{"formula": "MnP-type palladium monosilicide (100) surface", "case": "8.3 Å film", "xc": "DFT (PBEsol)", "work function [eV]": 4.9}
{"formula": "ordered Ga0.2Al0.8P0.4Sb0.6", "sg": "Cm", "xc": "HSE06@PBE", "calculated widest DOS gap near the Fermi level E_F [eV]": 0.899, "calculated energy gap between occupied and unoccupied states [eV]": 0.899}
{"formula": "wurtzite magnesium telluride (10-10) surface", "case": "12.0 Å film", "xc": "DFT-LDA", "electron affinity (EA) [eV]": 3.9}
{"formula": "zinc orthosilicate phase II", "case": "neutral Zn-on-Si antisite defect, 28-atom cell, from the pure elements", "xc": "MACE-MPA-0 (machine-learned potential)", "E_form [eV]": 7.7}
{"formula": "lead-tin yellow type I (Pb2SnO4)", "sg": "P42/mbc", "case": "Bi dopant on a Sn site, 1 in 4", "xc": "DFT (PBE)", "remark": "doubtful", "total spin moment m_s of the cell [μB]": 0.334, "maximum spin magnetic moment on a single atom [μB]": 0.056}
{"formula": "TaMo2ReS8", "sg": "Pmm2", "case": "N dopant on a S site (next to 1 Mo and 2 Ta), 1 in 16", "xc": "r2SCAN+D3(BJ)", "DOS near E_F (about ±0.4 eV) [states/eV per atom]": 0.356}
{"formula": "hcp yttrium (10-10) surface", "sg": "P63/mmc", "case": "12.5 Å film", "xc": "MEAM (force field)", "surface energy σ [J/m^2]": 1.6}
{"formula": "ordered Hf0.5Ti0.5O2 (100) surface", "sg": "Pmn21", "case": "3.9 Å film", "xc": "vdW-DF-cx", "remark": "doubtful: it includes the strain energy of another functional's geometry", "surface energy σ [J/m^2]": 0.6}
{"formula": "ZnSiN2", "sg": "P3m1", "case": "(11-20) surface, 4.6 Å film", "xc": "RPBE", "remark": "doubtful: it includes the strain energy of another functional's geometry", "surface energy σ [J/m^2]": 1.2}
{"formula": "InGa2N3", "sg": "P63mc", "case": "Ti dopant on an In site, 1 in 6", "xc": "DFT (PBEsol)", "calculated widest DOS gap near the Fermi level E_F [eV]": 0.478, "calculated energy gap between occupied and unoccupied states [eV]": 0.000}
{"formula": "Zr4Ti2NbMoSi8", "sg": "Cm", "xc": "DFT (PBEsol)", "DOS near E_F (about ±0.4 eV) [states/eV per atom]": 0.488}
{"formula": "ordered Mg0.5Zn0.5Te0.125Se0.875", "sg": "Pm", "xc": "HSE06@PBE", "calculated E_g [eV]": 1.9}
{"formula": "wurtzite mercury(II) selenide (11-20) surface", "case": "6.5 Å film", "xc": "DFT (PBEsol)", "VBM depth below vacuum [eV]": 5.5, "lab value": "HgSe (F-43m): ionisation energy 5.8 eV (photoelectric threshold)"}
{"formula": "ordered Sc0.6Al0.3In0.1N", "sg": "Amm2", "xc": "r2SCAN meta-GGA", "volume [Å³ per atom]": 11}
{"formula": "CuGaSe2 (CGSe)", "sg": "P-4m2", "case": "Si dopant on a Ga site, 1 in 8", "xc": "r2SCAN meta-GGA", "substitution energy [eV]": 2.0}
{"formula": "Na2Li2InVO6", "sg": "Cm", "xc": "PET-OMAD-S+D3(BJ) (machine-learned potential)", "volume [Å³ per atom]": 14}